Calculated properties

1. gaseous RuF(CO)2⁺, singlet, cation of: dicarbonylfluororuthenium: PBE0-D3(BJ)//ωB97X-D3(BJ) (remark: a ground state's spin is unsure) E(triplet) − E(singlet) 0.07 eV
2. InMe3 adsorbed on bare monoclinic HfO2(-111), non-dissociative adsorption, θ = 0.76 nm⁻²: RPA@PBEsol//r2SCAN+rVV10 (remark: not checked against measurements) E_ads (negative for stable adsorption) -1.31 eV
3. sinoite (Si₂N₂O), N monovacancy adjacent to C at the N position, charge +3, spin 1/2, about C1 symmetry, nucleus: Si with 1 O at 1.62 Å, 2 N at 1.70 to 1.73 Å and 1 C at 1.85 Å, 1.85 Å from the atom with the most spin: PBEsol on HSE06 geometries spin density integrated over the atom's Voronoi cell 0.011 electrons
4. one Ti atom on free-standing monolayer h-BN with a divacancy: HSE06+rVV10 on r2SCAN+rVV10 geometries (remark: not checked against measurements; leaving the opening costs more) trans-sheet penetration energy barrier measured from the as-landed position 0.64 eV
5. gaseous In2(C2H6NO)2(Me)4 in the saturated vapor over solid In2(C2H6NO)2(Me)4 (C2H6NO has SMILES CN(C)[O-]), molecular crystal, sp. gr. P21/c, Z(primitive) = 2, assumed isotypic with the Ga analogue: rev-vdW-DF2 (remark: this method missed its lab check on differences between like compounds; melting and decomposition are ignored; this method overstates metal-organics' vapor pressures, on average over tenfold; the real compound may be bridged, and far less volatile; this functional's sublimation energies depend on the pseudopotentials) mole fraction at T(P_vap = 1 Torr) 1
6. the gas-phase dissociative electron attachment e⁻ + SiF3(dmp) → SiF2(dmp)⁻ (rearranged) + F, dmp: 3-dimethylaminopropyl: ωB97M-V//ωB97X-D3(BJ) (remark: not checked against measurements) thermochemical threshold E_th(0 K) 5.50 eV
7. thermal ALD Mo on Mo(110), pulse sequence Mo(C₆H₆)(CO)₃ → NH₃ → H₂, doses: 10 Pa for 2 s then 100 Pa for 10 s then 100 Pa for 10 s, with 5 s purges: a mean-field microkinetic model on optB88-vdW//rev-vdW-DF2 (worse than guessing on published processes) (remark: this model missed its lab check; the model has no sink for the precursor's carbon, so any that stays limits growth; no growth of Mo, with solid C favoured; that may be false, as this functional puts deposition too far uphill; the lack of growth may be false, as a ligand can't leave in the model) net GPC (Mo, 100 °C) 0.00 atoms/nm²
8. alpha-quartz SiO2 (space group P3221), Ga on Si's site next to interstitial H, charge +1, spin 1/2, about C1 symmetry, nucleus: Si with 4 O at 1.60 to 1.64 Å, 3.86 Å from the atom with the most spin: DFT-HSE06 (remark: HSE06, which gave the structure, may spread the hole too far; the isotropic part lacks core polarization) isotropic hyperfine constant a(²⁹Si) 4.29 MHz, axial component b of the ²⁹Si hyperfine tensor (A∥ = a + 2b) -0.48 MHz
9. gas-phase dissociation ZnEt(NHMe) → Zn(NHMe) + C2H5: ωB97M-V//ωB97X-D3(BJ) (remark: not checked against measurements) BDE at 0 K 2.99 eV
10. gas-phase dissociative ionization e⁻ + SnMe3(OCH2CF3) → SnMe3⁺ + OCH2CF3 + 2 e⁻: r2SCAN-D4//ωB97X-D3(BJ) (remark: not checked against measurements) thermochemical threshold E_th(0 K) 9.93 eV
11. clean Si(111)-2×2 with adatoms, reaction Ga(CH3)3(g) → Ga(CH3)2* + CH3* (dissociative adsorption; Ga(CH3)2 goes to the Si rest atom and CH3 to the Si adatom) at an adatom and the nearest rest atom (bare Si and bare Si), calculated in a cell of 1.54 square nanometers: HSE06-D3(BJ)//r2SCAN+rVV10 (remark: r2SCAN+rVV10 missed its lab check on barriers) intrinsic activation energy (adsorbed state to transition state) 0.16 eV, ΔE_TS (vs. separated reactants) -0.96 eV, E_a,rev 1.83 eV
12. H/AlN(10-10) with 2.2 H atoms nm⁻² adsorbed on the originally clean surface, reaction 1/2 H2(g) → H(surface), simulation cell with a 0.93 nm² cross-section parallel to the surface: HSE06//r2SCAN+rVV10 (remark: not checked against measurements) coverage-averaged reaction energy, 0 → this coverage -0.85 eV
13. pristine (100) surface of TiN, reaction [C2H3O2]* + Hf(NMe2)4 → NMe2* + [C2H3O2]Hf(NMe2)3* (Hf(NMe2)4 = tetrakis(dimethylamido)hafnium) at a full inhibitor layer of acetic acid (bound by AcOH → C2H3O2* + ½ H2; 5.6 per nm²), less one molecule per cell,, A = 1.78 nm², P = 10 Pa: transition-state theory on optB88-vdW//r2SCAN+rVV10 (remark: not checked against measurements; its electronic state is in doubt; the product can fall back, so it assumes a further step that takes 1 s; with estimated vibrations) log10(r_net / s⁻¹) per site at 150 °C, competing reactions neglected -13.7, log10(r_net / s⁻¹) per site at 250 °C, competing reactions neglected -14.6, log10(r_net / s⁻¹) per site at 350 °C, competing reactions neglected -15.5
14. (0001) surface of β-Si₃N₄ covered with NH₂ (6.0 nm⁻²) and NH (6.0 nm⁻²), reaction N-SiH2I* + H → N-SiHI* + H2 (hydrogen abstraction by a radical; following N-H* + SiH2I2 → N-SiH2I* + HI; the grafted Si is bonded to one NH of the surface), calculated in a cell of 1.50 square nanometers: rev-vdW-DF2//r2SCAN+rVV10 (remark: not checked against measurements; no other adsorption site was searched) initial-state adsorption energy ΔE_ads (negative if energetically favourable) -0.11 eV
15. an isolated pair of neutral Ti and Cr atoms, lowest electronic state found, relative to the separate atoms: scalar-relativistic Hartree-Fock (remark: not checked against measurements) interatomic potential at 1.1 Å 41.11 eV, interatomic potential at 1.2 Å 27.25 eV, interatomic potential at 1.3 Å 18.78 eV, interatomic potential at 1.4 Å 13.34 eV, interatomic potential at 1.5 Å 9.784 eV, interatomic potential at 1.6 Å 7.310 eV
16. Cl in place of an interfacial Sc atom in the Al₃Sc(111)/Ru(0001) coincidence cell, substituting on the most open Sc site, one solute atom per 0.87 nm², matched at 3:13 surface cells, rotated by 16.1°, Ru strained by 2.7% and 2.7%: DFT-r2SCAN (remark: not checked against measurements; an idealized interface, with no sites tried inside the Ru; the solute relaxes over 1 Å off that site) segregation energy from substitutional solution in the Al₃Sc bulk (negative when the solute is bound) -0.57 eV